Simulation summary

crystal	space group	functional	ρ [g cm⁻³]	E_hull (compound itself excluded from the hull) [meV per atom]	cohesive energy [eV per atom]	density of states at the Fermi energy [per eV per atom]
Zr4SnC2	Cmcm	r2SCAN	6.93	77	6.68	0.39